## Ti$_{6}$ON$_{2}$ [Pnnm, #58]
r²SCAN results
magnetic moment per atom: 0.0 μ_B/atom

## Sc3Sb2S [P-3m1]
r2SCAN+rVV10 results
magnetic moment per atom: 0.0 μ_B/atom

## Ba-Pd-Ga compound BaPdGa [Pnma, #62]
r²SCAN results
magnetic moment per atom: 0.0 μ_B/atom

## Sc-Rh-Sn compound ScRh$_{2}$Sn$_{2}$ [P4/nmm, #129]
r²SCAN results
magnetic moment per atom: 0.0 μ_B/atom

## Li$_{2}$Al$_{2}$CrSbO$_{8}$ [Cm, #8]
r2SCAN+U results
magnetic moment per atom: 0.0 μ_B/atom

## Nd-Ni-Cd compound Nd$_{2}$Ni$_{2}$Cd [P4/mbm, #127]
r²SCAN results
remark: 4f moments left out
magnetic moment per atom: 0.0 μ_B/atom

## titanium manganese arsenide TiMnAs$_{2}$ [P$\bar{3}$m1, #164]
r²SCAN results
magnetic moment per atom: 1.1 μ_B/atom

## Zr-Zn-In compound Zr$_{2}$Zn$_{2}$In [Cmmm, #65]
r²SCAN results
magnetic moment per atom: 0.0 μ_B/atom

## LiMn$_{2}$(PO$_{4}$)(P$_{2}$O$_{7}$) [C2, #5]
r²SCAN results
remark: the magnetic order is undecided
magnetic moment per atom: 0.0 μ_B/atom

## calcium zinc germanide CaZn$_{2}$Ge$_{2}$ [I4/mmm, #139]
r2SCAN+rVV10 results
magnetic moment per atom: 0.0 μ_B/atom

## Hg$_{2}$Ge$_{2}$AsP$_{3}$ [C2, #5]
r2SCANh results
magnetic moment per atom: 0.0 μ_B/atom

## La-Co-Sn compound La$_{4}$Co$_{2}$Sn$_{5}$ [C2/m, #12]
r²SCAN results
magnetic moment per atom: 0.0 μ_B/atom